compound	space group	theory	remark	result
BaCu2Ge	#194	PBEsol	-	formation energy -0.26 eV per atom
Hf2VSSe5	#156	rev-vdW-DF2	-	net magnetic moment 0.12 μB per atom
BaGe6	#63	r2SCAN	-	density of states within about 0.4 eV of the Fermi level 0.246 states/eV per atom
TaRuNi4	#216	HSE06	doubtful	volume 12.1 Å³ per atom